Simulation summary

Within DFT (r2SCAN), Zr2TaSiC4 (P3m1) is found to have a density of states within about 0.4 eV of the Fermi level of 0.306 states/eV per atom.

CdNi4Y (F-43m, No. 216) was studied in BEEF-vdW, where its density of states within about 0.4 eV of the Fermi level equals 0.931 states/eV per atom.

Within DFT (LDA), Hg substituting for Ga in B2 CoGa (Pm-3m) (1 in 16) is found to have a density of states within about 0.4 eV of the Fermi level of 0.630 states/eV per atom.

A neutral Pt-on-Te antisite in PtSTe (C2/m) (36-atom cell) was studied in hybrid DFT (HSE06), where its density of states within about 0.4 eV of the Fermi level equals 0.147 states/eV per atom.

Mo5V3N8 (P-3m1, No. 164) was studied in DFT (PBEsol), where its density of states within about 0.4 eV of the Fermi level equals 0.477 states/eV per atom.

Within BEEF-vdW, C_N⁰ (site 3 of 3) in Zr4CN3 (P-1, No. 2) (32 atoms/cell) is found to have a density of states within about 0.4 eV of the Fermi level of 0.284 states/eV per atom.

Ge_i⁰ in Al3Pt4Y2Ge (P-4m2, No. 115) (30 atoms/cell) was studied in MS1, where its density of states within about 0.4 eV of the Fermi level equals 0.450 states/eV per atom.

Ir_Y⁰ in GaIr3Y2 (R-3m, No. 166) (48 atoms/cell) was studied in OFR2, where its density of states within about 0.4 eV of the Fermi level equals 0.667 states/eV per atom.

AlMoTa2N2 (P21/m, No. 11) was studied in DFT (LDA), where its density of states within about 0.4 eV of the Fermi level equals 0.381 states/eV per atom.

Au substituting for Al (site 2 of 2) in D022 VAl3 (I4/mmm) (1 in 27) was studied in hybrid DFT (HSE06), where its density of states within about 0.4 eV of the Fermi level equals 0.287 states/eV per atom.

Ni substituting for Cr in WMoCrC3 (P-6) (1 in 6) was studied in MS-B86bl, where its density of states within about 0.4 eV of the Fermi level equals 0.351 states/eV per atom.

Within DFT (PBEsol), Sc2TiGa9 (P4/mmm) is found to have a density of states within about 0.4 eV of the Fermi level of 0.399 states/eV per atom.